Compound	Space group	Method	Result
Na3Bi2ScSe6	C2/m	r2SCAN shifted to the HSE06 gap + SOC	long-wavelength index of refraction 3.08; high-frequency dielectric constant 9.51; n at 589 nm 4.51; optical anisotropy Δn in the long-wavelength limit 0.423; double refraction for 589 nm light 1.584; optical absorption edge at 1 μm⁻¹ (direct transitions only) 1.93 eV
NaPbRhF6	P42nm	r2SCAN shifted to the HSE06 gap	long-wavelength index of refraction 1.65; high-frequency dielectric constant 2.72; n at 589 nm 1.68; optical anisotropy Δn in the long-wavelength limit 0.023; double refraction for 589 nm light 0.022; Abbe's number 32
Na2NiPdF8	Cmmm	r2SCAN+U shifted to the HSE06 gap	long-wavelength index of refraction 1.63; high-frequency dielectric constant 2.65; n at 589 nm 1.68; optical anisotropy Δn in the long-wavelength limit 0.103; double refraction for 589 nm light 0.117; optical absorption edge at 1 μm⁻¹ (direct transitions only) 2.56 eV
BaAl2Ti2O8	P-3	r2SCAN shifted to the HSE06 gap	long-wavelength index of refraction 1.70; high-frequency dielectric constant 2.90; n at 589 nm 1.73; optical anisotropy Δn in the long-wavelength limit 0.035; double refraction for 589 nm light 0.038; Abbe's number 42
K2SrUCl8	P2/m	r2SCAN+U shifted to the HSE06 gap	long-wavelength index of refraction 1.61; high-frequency dielectric constant 2.59; n at 589 nm 1.63; optical anisotropy Δn in the long-wavelength limit 0.045; double refraction for 589 nm light 0.049; Abbe's number 36
RbMnScTe3	Cmcm	r2SCAN+rVV10 shifted to the HSE06 gap	long-wavelength index of refraction 2.69; high-frequency dielectric constant 7.22; n at 589 nm 3.39; optical anisotropy Δn in the long-wavelength limit 0.320; double refraction for 589 nm light 0.874; optical absorption edge at 1 μm⁻¹ (direct transitions only) 2.03 eV
Fr2K3H5	C2/m	r2SCAN+rVV10 shifted to the HSE06 gap	long-wavelength index of refraction 1.69; high-frequency dielectric constant 2.87; n at 589 nm 1.75; optical anisotropy Δn in the long-wavelength limit 0.012; double refraction for 589 nm light 0.014; Abbe's number 16
BiSnF7	P21/c	r2SCAN shifted to the HSE06 gap	long-wavelength index of refraction 1.59; high-frequency dielectric constant 2.52; n at 589 nm 1.61; optical anisotropy Δn in the long-wavelength limit 0.013; double refraction for 589 nm light 0.014; Abbe's number 44